Calculated properties

cubic yttria, substitutional F impurity at the O site complexed with a substitutional N impurity at the O site, charge 0, atom: Y with 1 N at 2.20 Å, 4 O at 2.20 to 2.38 Å and 1 F at 2.52 Å, 2.2 Å from the defect
functional: PBEsol ΔSCF on r2SCAN geometries
remark: such values missed their lab check, which had only other elements
Y 3d BE shift referenced to the same crystallographic site in the pristine host: -0.35 eV
Y 3d core-level binding energy shift relative to the average over Y sites in the perfect crystal: -0.38 eV